Calculated properties

Within r2SCAN meta-GGA, Zr6Zn6N (Fd-3m) is found to have a mean Bader basin volume (Zr) of 17.4 Å³, a mean Bader basin volume (Zn) of 16.8 Å³ and a mean Bader basin volume (N) of 12.3 Å³.
Within r2SCAN+U, AgCuPtF6 (P42nm) is found to have a mean Bader basin volume (Ag) of 18.6 Å³, a mean Bader basin volume (Cu) of 12.5 Å³, a mean Bader basin volume (Pt) of 13.0 Å³ and a mean Bader basin volume (F) of 13.8 Å³.
Within r2SCAN meta-GGA, Y2MgPt4Si3 (P-4m2) is found to have a mean Bader basin volume (Y) of 15.1 Å³, a mean Bader basin volume (Mg) of 5.3 Å³, a mean Bader basin volume (Pt) of 25.6 Å³ and a mean Bader basin volume (Si) of 13.1 Å³.
Within r2SCAN meta-GGA, MgZrAl (P-62m) is found to have a mean Bader basin volume (Mg) of 6.5 Å³, a mean Bader basin volume (Zr) of 21.5 Å³ and a mean Bader basin volume (Al) of 31.6 Å³.